Task: estimate the scalar-relativistic r2SCAN result for the Cl + Se system (two neutral atoms in free space) (lowest electronic state found).
Answer: highest occupied molecular orbital (HOMO) energy at r = 0.5 Å -3.22 eV, highest occupied molecular orbital (HOMO) energy at r = 0.6 Å -3.93 eV, highest occupied molecular orbital (HOMO) energy at r = 0.7 Å -3.36 eV, highest occupied molecular orbital (HOMO) energy at r = 0.8 Å -2.57 eV, highest occupied molecular orbital (HOMO) energy at r = 0.9 Å -2.99 eV and highest occupied molecular orbital (HOMO) energy at r = 1 Å -3.09 eV

Task: estimate the scalar-relativistic r2SCAN result for an isolated pair of neutral K and In atoms (lowest electronic state found).
Answer: highest occupied molecular orbital (HOMO) energy at r = 1.2 Å -3.63 eV, highest occupied molecular orbital (HOMO) energy at r = 1.3 Å -3.51 eV, highest occupied molecular orbital (HOMO) energy at r = 1.4 Å -3.39 eV, highest occupied molecular orbital (HOMO) energy at r = 1.5 Å -3.29 eV, highest occupied molecular orbital (HOMO) energy at r = 1.6 Å -3.19 eV and highest occupied molecular orbital (HOMO) energy at r = 1.8 Å -3.04 eV

Q: What does scalar-relativistic r2SCAN give for the Mg + Si system (two neutral atoms in free space) (lowest electronic state found)?
A: The highest occupied molecular orbital (HOMO) energy at r = 0.1 Å is -2.53 eV, the highest occupied molecular orbital (HOMO) energy at r = 0.125 Å is -1.68 eV, the highest occupied molecular orbital (HOMO) energy at r = 0.15 Å is -1.36 eV, the highest occupied molecular orbital (HOMO) energy at r = 0.2 Å is -4.07 eV, the highest occupied molecular orbital (HOMO) energy at r = 0.25 Å is -4.57 eV and the highest occupied molecular orbital (HOMO) energy at r = 0.3 Å is -4.99 eV.

Q: What does scalar-relativistic r2SCAN give for an isolated pair of neutral Fe and Bi atoms (lowest electronic state found)?
A: The highest occupied molecular orbital (HOMO) energy at r = 0.8 Å is -5.35 eV, the highest occupied molecular orbital (HOMO) energy at r = 0.9 Å is -4.88 eV, the highest occupied molecular orbital (HOMO) energy at r = 1 Å is -5.28 eV, the highest occupied molecular orbital (HOMO) energy at r = 1.1 Å is -5.56 eV, the highest occupied molecular orbital (HOMO) energy at r = 1.2 Å is -5.09 eV and the highest occupied molecular orbital (HOMO) energy at r = 1.3 Å is -4.12 eV.

Q: What does scalar-relativistic r2SCAN give for an isolated pair of neutral C and Mg atoms (lowest electronic state found)?
A: The highest occupied molecular orbital (HOMO) energy at r = 1.3 Å is -4.62 eV, the highest occupied molecular orbital (HOMO) energy at r = 1.4 Å is -4.48 eV, the highest occupied molecular orbital (HOMO) energy at r = 1.5 Å is -4.57 eV, the highest occupied molecular orbital (HOMO) energy at r = 1.6 Å is -4.67 eV, the highest occupied molecular orbital (HOMO) energy at r = 1.8 Å is -4.90 eV and the highest occupied molecular orbital (HOMO) energy at r = 2 Å is -5.15 eV.

Q: What does scalar-relativistic r2SCAN give for the H + Ag system (two neutral atoms in free space) (lowest electronic state found)?
A: The highest occupied molecular orbital (HOMO) energy at r = 1.2 Å is -5.91 eV and the highest occupied molecular orbital (HOMO) energy at r = 1.3 Å is -5.92 eV.

Q: What does scalar-relativistic r2SCAN give for the As + Zr system (two neutral atoms in free space) (lowest electronic state found)?
A: The highest occupied molecular orbital (HOMO) energy at r = 1.3 Å is -3.36 eV, the highest occupied molecular orbital (HOMO) energy at r = 1.4 Å is -3.47 eV, the highest occupied molecular orbital (HOMO) energy at r = 1.5 Å is -3.84 eV, the highest occupied molecular orbital (HOMO) energy at r = 1.6 Å is -3.77 eV, the highest occupied molecular orbital (HOMO) energy at r = 1.8 Å is -4.27 eV and the highest occupied molecular orbital (HOMO) energy at r = 2 Å is -4.46 eV.

Q: What does scalar-relativistic r2SCAN give for the Co + Hg system (two neutral atoms in free space) (lowest electronic state found)?
A: The highest occupied molecular orbital (HOMO) energy at r = 0.8 Å is -4.91 eV, the highest occupied molecular orbital (HOMO) energy at r = 0.9 Å is -4.71 eV, the highest occupied molecular orbital (HOMO) energy at r = 1 Å is -4.65 eV, the highest occupied molecular orbital (HOMO) energy at r = 1.1 Å is -4.64 eV, the highest occupied molecular orbital (HOMO) energy at r = 1.2 Å is -4.44 eV and the highest occupied molecular orbital (HOMO) energy at r = 1.3 Å is -3.92 eV.